First-principles data

r2SCAN+SOC predicts that Sr at the U position (SrU) in B3 Re1 U1 [P6₃/mmc, no. 194] (1 in every 6 substituted) has a D(E) averaged from about 0.4 eV below to about 0.4 eV above E_F of 0.514 states/eV per atom.
HSE06 gives a neutral Y-on-Ca antisite defect (YCa) in Ca1 N1 Sn1 Y2 [P4/mmm, no. 123] (supercell size: 30 atoms) a D(E) averaged from about 0.4 eV below to about 0.4 eV above E_F of 0.390 states/eV per atom.